Computed values

At the HSE06 on r2SCAN+rVV10 geometries level, a freestanding ZrO2 membrane with (010) faces and 4 cation layers, derived from the polar oIII polymorph (Pca2_1) (polar axis c, bare) (remark: not checked against measurements; the k-mesh can miss a band edge) shows a two-surface average ionization energy (IE) of 8.11 eV, an electron affinity averaged over both surfaces of 2.95 eV and a calculated band gap (counting any surface states) of 5.16 eV.

According to r2SCAN meta-GGA, an In atom (neighbours O at 2.01, 2.04, 2.12, 2.23 and 2.31 Å; nearest metal In at 3.27 Å; 2.28 Å from the defect) at an O vacancy (charge +1; the missing O was bonded to 3 In; nearest metals In at 2.0 Å, In at 2.1 Å, In at 2.3 Å, In at 3.3 Å and Ga at 3.6 Å) in amorphous In-Ga-Zn oxide (In:Ga:Zn = 3:1:1) (remark: a learned potential made the glass; it may ionize in a larger cell; this form is never the stable one in HSE06) has a site-projected s spin magnetisation (PAW sphere) of 0.005 electrons, a l = 1 projected spin population in the atom's PAW augmentation sphere of 0.002 electrons and a d contribution to the atomic spin moment inside the PAW sphere of 0.002 electrons.

At the LC-ωPBE-D3(BJ)/SMD//B3LYP-D4 with no outer waters and a literature proton hydration energy level, the dissociation of aqueous [W(OH)2(H2O)4]²⁺ into [W(OH)3(H2O)3]⁺ and H⁺ (remark: the same calculation in ωB97M-V/SMD missed its lab check; the method's mean absolute error on like measurements is 4.1 log units) shows a negative base-10 logarithm of the acid dissociation constant at 25 °C of -1.8.

According to DD-PBE0 on r2SCAN+rVV10 geometries, TiO2:Ge (rutile, 7 Ge_Ti in 8 f.u.) (one quasi-random cell, stress-free, space group Immm) (remark: not checked against measurements) has a calculated band gap of 4.20 eV.

At the transition-state theory on HSE06-D3(BJ)//r2SCAN+rVV10 level, tetrakis(tert-butoxo)hafnium adsorbed on a full inhibitor layer of aniline (bound by aniline + OH* → C6H6N* + H2O; 4.2 per nm²), less one molecule per cell, on amorphous HfO2 with 6.7×10¹⁴ OH/cm² (1.19 nm² cell) (remark: not checked against measurements; crowded by its periodic images; one patch of a glass that a learned potential made; with estimated vibrations) shows an Arrhenius activation energy for molecular desorption (250 °C) of 1.09 eV, a log10(k_des/s⁻¹) for molecular desorption at 150 °C of 7.9, a log10(k_des/s⁻¹) for molecular desorption at 250 °C of 10.4 and a log10(k_des/s⁻¹) for molecular desorption at 350 °C of 12.0.

At the transition-state theory with Eckart tunneling on ωB97M-V//ωB97X-D3(BJ) level, the gas-phase ligand exchange Ru(Me-amd)2(CO)2 + BH3 → RuH(Me-amd)(CO)2 + BH2N(C(CH3)(NCH3))(CH3) (Me-amd: N,N'-dimethylacetamidinate) (remark: not checked against measurements; in ωB97M-V at 300 °C it's limited by collisions, so only an upper bound; overstated, as the saddle lies below the reactants; the pair may be trapped as a complex) shows a log₁₀ of the second-order rate constant (cm³ molecule⁻¹ s⁻¹) in the infinite-pressure limit at 100 °C of -9.2, a log₁₀ of the second-order rate constant (cm³ molecule⁻¹ s⁻¹) in the infinite-pressure limit at 200 °C of -9.2, a log₁₀ of the second-order rate constant (cm³ molecule⁻¹ s⁻¹) in the infinite-pressure limit at 300 °C of -9.2 and a log₁₀ of the second-order rate constant (cm³ molecule⁻¹ s⁻¹) in the infinite-pressure limit at 400 °C of -9.5.

At the r2SCAN meta-GGA level, β-Ga2O3 (C2/m) with B on 4.17% of the Ga sites (1.6×10²¹ cm⁻³) (periodic array of neutral dopants, site beside 4 O, at the undoped r2SCAN lattice, site symmetry m, no spin-orbit coupling) (remark: not checked against measurements; another form is close in energy, and other methods may prefer it) shows an energy shift upon doping of the lowest component of the split valence band maximum of -0.007 eV, a spectral weight of the lowest sublevel of the split valence band edge of 8 %, a doping-induced shift of the second-lowest sublevel of the split valence band edge of 0.036 eV, a Bloch spectral weight of the second level of the split VBM in order of increasing energy of 64 %, a shift on doping of the third-lowest level into which the valence band edge splits of 0.149 eV and a spectral weight of the third-lowest level into which the valence band edge splits of 10 %.

At the r2SCAN+rVV10 level, a surface Ni atom (bonded to H, 6 Al and 4 Ni; 0.2 Å below the adsorbate-free surface's top heavy atom; one of 2 alike) beside reacted SiH(NMe2)3 (split into C6H18N3Si (on Al and Ni) and H (on Ni)) on bare NiAl(110) (coverage 1.08 per nm²) (remark: other products may be lower) shows a Ni–H bond length of 1.67 Å, a distance from Ni to its nearest bonded Al neighbour of 2.37 Å, a largest bond length d(Ni–Al) of 2.54 Å, a d_min(Ni–Ni) of 2.68 Å and a length of the longest nickel–nickel bond of 2.91 Å.

At the r2SCAN on r2SCAN+rVV10 geometries level, a surface Ti atom (bonded to 5 N, and to N of the adsorbate; level with the adsorbate-free surface's top heavy atom; one of 3 alike) beside reacted Sn(NMe2)4 (split into C6H18N3Sn (on Ti) and C2H6N (on Ti)) on bare, unpassivated (100) TiN (coverage 0.86 per nm²) (remark: other products may be lower) shows a ground-state QTAIM charge of Ti of 1.92 e, a Bader charge on core-ionised Ti, counting the hole's positive charge of 1.54 e and a max–min spread in initial-state Ti 2p3/2 chemical shifts among like atoms of 0.05 eV.

At the r2SCAN meta-GGA level, an O atom (bonded to 1 Ga and 3 Zn; 3.86 Å from the defect) at an O vacancy holding one H (charge -1; as H on metal; the missing O was bonded to 1 In, 1 Ga and 1 Zn; nearest metals Ga at 2.1 Å, Zn at 2.3 Å, Zn at 3.1 Å, In at 3.4 Å and Zn at 3.5 Å) in a-In–Ga–Zn–O with cation ratio In:Ga:Zn = 1:3:6 (remark: such values missed their lab check; a learned potential made the glass; it may ionize in a larger cell; metals trap two of the electrons, and in HSE06 such forms are almost never as stable as charge +1) shows a ¹⁷O NMR quadrupolar coupling parameter C_Q of -0.87 MHz and an electric-field-gradient (EFG) asymmetry η of 0.79.

At the scalar-relativistic r2SCAN level, a two-atom system of uncharged W and Pt in free space (lowest electronic state found, spin-unrestricted) shows a total spin squared ⟨S²⟩ at an interatomic distance of 1 Å of 6.03, a total spin squared ⟨S²⟩ at an interatomic distance of 1.1 Å of 6.01, a total spin squared ⟨S²⟩ at an interatomic distance of 1.2 Å of 6.01, a total spin squared ⟨S²⟩ at an interatomic distance of 1.3 Å of 6.01, a total spin squared ⟨S²⟩ at an interatomic distance of 1.4 Å of 6.01 and a total spin squared ⟨S²⟩ at an interatomic distance of 1.5 Å of 2.08.

According to r2SCAN-D4/SMD//B3LYP-D4, the aqueous cleavage of the Ge-Si bond of Ge(OH)3-SiH3 (a cluster model of SiGe) by water (3 further explicit waters, in pure water, associative path) (remark: this method missed its lab check; the change with temperature is unreliable; ωB97M-V's barriers for Ge and SiGe are far above those from measured etch rates) has a log10(k_Eyring/s⁻¹) per bond at 80 °C in pure water of -12.1 and a log10(k_Eyring/s⁻¹) per bond at 160 °C in pure water of -9.1.